r2SCAN+D4 gives α-Na2B4O7 (space group P-1) a heat of formation of -2.54 eV atom⁻¹. As measured, it has a formation enthalpy of -786.6 kcal/mol, or -2.624 eV/atom (298 K, crystalline).
PBE0 gives monoclinic TiCl4 (space group P21/c, No. 14) a heat of formation of -1.75 eV atom⁻¹.
r2SCAN-L predicts that orthorhombic K2AgVS4 (space group Fddd, No. 70) has a heat of formation of -1.09 eV atom⁻¹.
PBE0 predicts that monoclinic YCl3 (space group C2/m, No. 12) has a heat of formation of -2.51 eV atom⁻¹. Measurements on it find a formation enthalpy of -1000 kJ/mol (single crystal, 298 K).